First-principles data

RPBE ΔSCF on r2SCAN+rVV10 geometries predicts that a Ge atom (in GeH; bonded to H, and to 3 Pd of the surface) of reacted GeH4 (split into GeH (on Pd) and 3 × H (on Pd)) on clean Pd(111) surface (adsorbed at a surface density of 0.95 × 10¹⁴ per cm²) (remark: its lab check passed, but had no case like this; a 3p hole stands in for the 3d one; other products may be lower) has a Ge 3d5/2 core-level binding energy (CLBE, Fermi-level reference, aligned to one measured peak) of 29.30 eV.

PBEsol ΔSCF on r2SCAN+rVV10 geometries gives a surface Ge atom (bonded to H and 3 Si; 0.4 Å below the adsorbate-free surface's top heavy atom) beside reacted HBr (split into Br (on Si) and H (on Ge)) on Si₀.₅Ge₀.₅(100)-p(2×2) (clean, asymmetric-dimer model) (adsorbed at a surface density of 0.82 × 10¹⁴ per cm²) (remark: its lab check passed, but had no case like this; one random arrangement of the alloy; a 3p hole stands in for the 3d one; other products may be lower) a Ge 3d5/2 core-level binding energy (CLBE, from the surface's pre-adsorption vacuum level, aligned to one measured peak) of 34.16 eV and a germanium 3d5/2 core-electron binding energy shift (ΔCEBE) from the same level in the substrate of 0.23 eV.

PBEsol ΔSCF on r2SCAN+rVV10 geometries predicts that a surface Ge atom (bonded to 3 O of the adsorbate; 2.4 Å above the adsorbate-free surface's top heavy atom) beside reacted RuO4 (split into GeHO3Ru (with GeH from the slab, on Ge) and O (on Ge)) on Ge(100)-(2×1), with one H on each dimer atom (coverage 0.78 per nm²) (remark: its lab check passed, but had no case like this; a 3p hole stands in for the 3d one; other products may be lower) has a Ge 3d5/2 core-level binding energy (CLBE, from the surface's pre-adsorption vacuum level, aligned to one measured peak) of 34.52 eV and a germanium 3d5/2 core-electron binding energy shift (ΔCEBE) from the same level in the substrate of 0.82 eV.